Calculated properties

compound  symmetry  case  method  remark  result
Ag1 Au2 Pd9  P4/mmm, no. 123  neutral V_Pd (site 4 of 4), supercell size: 24 atoms  r²SCAN  -  N(E) within ~0.4 eV of E_F 1.147 states/eV per atom
Cu3 Sb1 Sn1  P21/m, no. 11  -  GGA-PBEsol  -  N(E) within ~0.4 eV of E_F 0.366 states/eV per atom; G_VRH 19.49 GPa; polycrystalline Young's modulus (Hill) 54.93 GPa; largest normal-mode wavenumber at the simulation cell's Brillouin-zone center 190.2 cm-1; Poisson's ratio (Hill) 0.409; longitudinal wave velocity of the polycrystalline aggregate 3.844 km s⁻¹
Ga2 Pd1 Rh1 Sc4  R-3m, no. 166  -  r²SCAN-L  -  N(E) within ~0.4 eV of E_F 0.635 states/eV per atom
Hf2 N4 Ti1 Zr1  R-3m, no. 166  Mo_Hf, 1/8 substitution  GGA-PBEsol  -  N(E) within ~0.4 eV of E_F 0.348 states/eV per atom
Co2 Rh2 Ru1  P3m1, no. 156  -  r²SCAN  -  N(E) within ~0.4 eV of E_F 1.125 states/eV per atom; spin polarization P close to the Fermi level -14.02 %; maximum spin magnetic moment on a single atom 2.056 μB
Al8 Cu4 Yb1  Immm, no. 71  neutral Cu_Al (14-fold site), supercell size: 26 atoms  HSE  -  N(E) within ~0.4 eV of E_F 0.196 states/eV per atom
Zr3TiSeTe7  P3m1  neutral Ti-on-Te antisite (site 6 of 7), 36-atom cell  HSE12  -  N(E) within ~0.4 eV of E_F 0.372 states/eV per atom
epsilon-Ni3N  -  S_N, 25% S substitution  GGA-PBEsol  -  N(E) within ~0.4 eV of E_F 0.631 states/eV per atom
Au4 Ga3 La2 Sb1  P-4m2, no. 115  neutral Ga_i, supercell size: 30 atoms  BLYP  -  N(E) within ~0.4 eV of E_F 0.467 states/eV per atom
Sc10TaGe5  Amm2  middle pair  HSE  -  N(E) within ~0.4 eV of E_F 0.531 states/eV per atom
Hf2NbAl  P4/mmm  neutral Al vacancy, 32-atom cell  EV93  -  N(E) within ~0.4 eV of E_F 0.974 states/eV per atom
Cu2 La1 O4  I41/a, no. 88  -  r²SCAN  doubtful: the cells may differ in a second way, such as a distortion that only some of them made, so their differences needn't come from the stated change  N(E) within ~0.4 eV of E_F 0.215 states/eV per atom; spin polarization P close to the Fermi level 79.97 %; maximum spin magnetic moment on a single atom 0.343 μB
Al1 Mg4 Pt5  P4/mmm, no. 123  Ga_Al, 1/4 substitution  HISS  -  N(E) within ~0.4 eV of E_F 0.193 states/eV per atom
Ge2BiInTe5  P3m1  neutral Te vacancy (site 4 of 5), 36-atom cell  r²SCAN+SOC  -  N(E) within ~0.4 eV of E_F 0.273 states/eV per atom
C1 Mo4 P1  I422, no. 97  -  GGA-PBEsol  -  N(E) within ~0.4 eV of E_F 0.671 states/eV per atom; formation energy referenced to the I4/mcm phases of Mo2P and Mo2C 122.5 meV/atom
P1 Pd5 Zn1  P4/mmm, no. 123  As_P, 1/4 substitution  GGA-PBEsol  -  N(E) within ~0.4 eV of E_F 0.486 states/eV per atom
Fe2Pt5Ni3  P4/mmm  Ir substituting for Pt (site 2 of 3), 20% Ir  HSE12s  -  N(E) within ~0.4 eV of E_F 0.305 states/eV per atom; spin polarization P close to the Fermi level -26.87 %; total spin moment m_s of the cell 13.12 μB; maximum spin magnetic moment on a single atom 3.619 μB
B1 Ba2 Ir2 Sn2  C2/m, no. 12  Sb_Sn, 1/8 substitution  GGA-PBEsol  -  N(E) within ~0.4 eV of E_F 0.448 states/eV per atom
Au  Fm-3m  Ca substituting for Au, 1.85% Ca  optB88-vdW  -  N(E) within ~0.4 eV of E_F 0.288 states/eV per atom
Ba1 Co4 Rh4 Sn8 Sr3  I4mm, no. 107  -  HSE  -  N(E) within ~0.4 eV of E_F 0.504 states/eV per atom; formation energy referenced to the P4/nmm phases of BaRhCoSn2 and SrRhCoSn2 1.572 meV/atom
Al3 Co1 Rh2  P4/mmm, no. 123  neutral V_Al (14-fold site), supercell size: 24 atoms  LDA  -  N(E) within ~0.4 eV of E_F 0.292 states/eV per atom; total spin moment m_s of the cell 0.000 μB; maximum spin magnetic moment on a single atom 0.000 μB
RuAg2Zn5  C2/m  Cu substituting for Zn (next to 4 Ru and 8 Zn), 1 in 20  HSE  -  N(E) within ~0.4 eV of E_F 0.254 states/eV per atom
Ir8SeO15  R3  -  r²SCAN-L  -  N(E) within ~0.4 eV of E_F 0.582 states/eV per atom
D03 Fe3Ga  Fm-3m  Pd substituting for Fe (next to 8 Fe), 1 in 24  r²SCAN  -  N(E) within ~0.4 eV of E_F 0.759 states/eV per atom; spin polarization P close to the Fermi level -56.88 %; total spin moment m_s of the cell 59.59 μB; maximum spin magnetic moment on a single atom 2.770 μB
Ir9 V2 Zn1  P4/mmm, no. 123  Cr_V, 1/8 substitution  LDA  -  N(E) within ~0.4 eV of E_F 0.798 states/eV per atom
NbMoN  P3m1  -  GGA-PBEsol  -  N(E) within ~0.4 eV of E_F 0.619 states/eV per atom
Ti3Cu3O  Fd-3m  In substituting for Cu (12-fold site), 1 in 12  HSE03  doubtful: the average over energy may be far from the value at the Fermi level itself, and can even change the other way  N(E) within ~0.4 eV of E_F 0.654 states/eV per atom
Mg1 Sc2 Zn1  P4/mmm, no. 123  neutral Zn_Sc, supercell size: 32 atoms  HSE12s  -  N(E) within ~0.4 eV of E_F 0.652 states/eV per atom
Bi1 Pd6 Ti1  P4/mmm, no. 123  neutral V_Bi, supercell size: 32 atoms  r²SCAN+D3(BJ)-ATM  -  N(E) within ~0.4 eV of E_F 0.483 states/eV per atom
Au4 Ti1 Zn3  P4/mmm, no. 123  neutral Au_Ti, supercell size: 32 atoms  N12  -  N(E) within ~0.4 eV of E_F 0.493 states/eV per atom
Mg1 Rh3 Ti2  P4/mmm, no. 123  -  r²SCAN  -  N(E) within ~0.4 eV of E_F 0.737 states/eV per atom
Ca5 P2 Sb1  Fmmm, no. 69  C_P, 1/8 substitution  HSE  -  N(E) within ~0.4 eV of E_F 0.236 states/eV per atom